NbW2CrP2 (space group No. 99) by PET-OMat-S (machine-learned potential) -> cell volume per atom 14.5 A^3/atom
ordered Ba0.5Ca0.5HfO3 (space group No. 121) by MACE-MPA-0+D3(BJ) (machine-learned potential) -> cell volume per atom 13.8 A^3/atom
Zn3Al5 (space group No. 10), point defect Ga_Zn (next to 8 Al and 4 Zn), 1 in 12 by PBEsol (remark: doubtful: the k-mesh, or the interpolation on it, may be too coarse) -> DOS within ~0.4 eV of EF 0.335 states/eV per atom
NbMoAl6 (space group No. 123), point defect Sn_Al (next to 8 Al and 4 Mo), 1 in 24 by PBEsol -> DOS within ~0.4 eV of EF 0.383 states/eV per atom
HfSSe, 2D slab by HSE06 -> valence band maximum below the vacuum level 6.36 eV
Mg2SSe (space group P-4m2), As substituting for Se, 1 in 8 by r2SCAN+D4 (remark: doubtful: it includes the strain energy of another functional's geometry) -> substitutional energy 3.29 eV
perovskite barium stannate, point defect Au_Ba, 12.5% Au by r²SCAN -> net spin magnetisation per cell 0.999 μ_B, largest local spin magnetic moment μ_spin 0.478 μ_B
Ni2GeSi (space group P21/m), (010) surface, 5.1 Å film by PBEsol -> mean nearest-neighbor separation 2.264 Å, film thickness measured between the outermost atomic centers 3.491 Å, min. internuclear distance 2.235 Å
4H-silver(0001) surface, 4.7 Å film by r²SCAN -> surface energy per unit area 0.91 J/m2; vs experiment: Ag (Fm-3m): mean surface energy 1.1 J/m² (at the melting point)
NiZnSn8 (space group C222), (100) surface, 12.9 Å film by PBE -> surface energy per unit area 0.51 J/m2
AlB2-type TaB2 (space group P6/mmm), neutral H interstitial, under +0.75% of biaxial strain in the (0001) plane, 24-atom cell by PBE -> DOS within ~0.4 eV of EF 0.319 states/eV per atom
Cd2ZnS3(100) surface (space group No. 5), 12.0 Å film by r²SCAN -> valence band maximum below the vacuum level 6.29 eV